Calculations on O at an interstitial site in low-density amorphous InGaZnO4, ρ = 4.75 g cm⁻³ (at a site where it rests at charge 0 as a peroxide ion, with O bonded to Zn at 2.01 Å, In at 2.25 Å, and O bonded to Ga at 1.90 Å, In at 2.27 Å, Fermi level at the conduction band minimum, against ½O2) with DD-PBE0 (remark: a learned potential made the glass; not checked against measurements, and a related check on crystals missed; one site in one model) yield a defect formation energy E^f[X^q] for q = 0 of 0.67 eV and a defect formation energy E^f[X^q] for q = -2 of -2.50 eV. Calculations on the etch step (*O)2Si(OH)2 + H2O(g) → (*O)Si(OH)3 + *OH (H2O breaking the Si-O back bond; once the site has reacted with 1 H2O) on hydroxylated α-cristobalite SiO2(101) (4.9 OH/nm², single silanols) (cell area 1.63 nm²) with r2SCAN+rVV10 yield a μ_⊥(products adsorbed) − μ_⊥(initial surface) per cell, positive toward the vacuum of 0.38 e Å.